Crystal & Symmetry & System & Theory & Remark & Result \\
\hline
ZnAl2O4 spinel & Fd-3m & N on O's site & r2SCAN with HSE06 band edges & - & number of unpaired spins in charge state +3 2 \\
I-WCu$_2$S$_4$ & I$\bar{4}$2m & point defect $\mathrm{Mg_{Cu}}$ & r2SCAN+rVV10 with HSE06 band edges & - & number of unpaired spins in charge state -1 2 \\
Pt$_3$ZnO$_6$ & Cmmm & point defect $\mathrm{F_{O}}$, 4j site at (0, 0.15, 0.5) & r2SCAN with HSE06 band edges & further charges may be stable & number of unpaired spins in charge state -1 2 \\
NASICON-type SrZr$_4$P$_6$O$_{24}$ & - & point defect $\mathrm{V_{O}}$, 18f site at (0.0, 0.18, 0.09) & r2SCAN with HSE06 band edges & - & number of unpaired spins in charge state -2 2 \\
TiCuPSe$_5$ & P$\bar{1}$ & point defect $\mathrm{Se_{i}}$ & r2SCAN+rVV10 with HSE06 band edges & - & number of unpaired spins in charge state -2 2 \\
ordered In$_{0.125}$Al$_{0.875}$N & Cm & point defect $\mathrm{N_{i}}$ & r2SCAN with HSE06 band edges & - & number of unpaired spins in charge state +3 0.00 \\
delafossite RhCuO$_2$ & R$\bar{3}$m & point defect $\mathrm{Rh_{i}}$ & r2SCAN with HSE06 band edges & - & number of unpaired spins in charge state -1 0.00 \\
Ca3WO6 & R-3 & interstitial Ca & r2SCAN with HSE06 band edges & further charges may be stable & number of unpaired spins in charge state 0 2 \\
PdSeO$_3$ & P2$_1$/m & point defect $\mathrm{Pd_{i}}$ & r2SCAN+rVV10 with HSE06 band edges & - & number of unpaired spins in charge state -2 2 \\
thortveitite-type Mg$_2$P$_2$O$_7$ & - & point defect $\mathrm{Cu_{Mg}}$ & r2SCAN with HSE06 band edges & - & number of unpaired spins in charge state +1 2 \\
Sr$_6$SeS$_5$ & C2/m & point defect $\mathrm{Se_{i}}$ & r2SCAN+rVV10 with HSE06 band edges & - & number of unpaired spins in charge state +2 0.00; number of unpaired spins in charge state +1 1; number of unpaired spins in charge state 0 0.00; number of unpaired spins in charge state -2 0.00 \\
Ta$_4$Na$_2$O$_{11}$ & R$\bar{3}$c & point defect $\mathrm{V_{Ta}}$, on the 6b lattice site at 0, 0, 0 & r2SCAN with HSE06 band edges & - & number of unpaired spins in charge state +3 2 \\
Zr$_2$BaF$_{10}$ & C2/c & point defect $\mathrm{Ta_{Zr}}$ & r2SCAN with HSE06 band edges & - & number of unpaired spins in charge state -1 2 \\
KZn2(BO3)Cl2 & R32 & Cl-site S & r2SCAN with HSE06 band edges & - & number of unpaired spins in charge state +2 1; number of unpaired spins in charge state +1 0.00 \\
2H-BaNiO3 & - & Ba on the Ni site & r2SCAN with HSE06 band edges & - & number of unpaired spins in charge state +2 2 \\
Al$_2$La$_4$O$_9$ & P2$_1$/c & point defect $\mathrm{V_{La}}$, site multiplicity 4, Wyckoff letter e, coordinates 0.17 0.63 0.57 & r2SCAN with HSE06 band edges & further charges may be stable & number of unpaired spins in charge state +3 2 \\